Formula & Symmetry & System & Theory & Remark & WF [eV] \\
\hline
CmAs & - & (001)-oriented film, ~12 Å thick, outermost Cm replaced by Y & DFT-PBEsol & - & 4.00 \\
ZnCuTi₄ (110) surface & P4/mmm & 8.2 Å thick film & optPBE-vdW & - & 4.26 \\
CaCu2GaGe & Imm2 & (100) surface, 12.0 Å film & DFT-PBEsol & - & 3.57 \\
NbW2S3Te3 & Cm & sheet, 3 layers & optB86b-vdW & doubtful & 5.09 \\
Au₄LaBa & - & (112̄0)-oriented film, thickness: approx. 7 Å, indexing: ordered cell, substitution: Cu for outermost Au & DFT-r2SCAN & - & 3.07 \\
Co₅Ir₂ (112̄0) surface & R3̄m & 6.5 Å thick film & optB88-vdW & - & 4.46 \\
Co₂RhMo (112̄0) surface & P3m1 & 8.0 Å thick film & DFT-HSE06 & - & 4.11 \\
Zr₆Hf₃N (010) surface & Cmc2₁ & 8.4 Å thick film & HSE03 & - & 3.45 \\
SrPt2Zn4 & P42/mnm & (001) surface, 10.3 Å film & DFT-r2SCAN & doubtful & 3.77 \\
YCuPb & - & (10-10) film, about 8 Å thick, with Au for the outermost Cu & DFT-PBEsol & - & 4.70 \\
CsCl-type GaRh (110) surface & - & 8.5 Å thick film & WC & - & 4.80 \\
BiInCuCo (010) surface & Pmc2₁ & 5.5 Å thick film & DFT-HSE06 & doubtful & 4.21 \\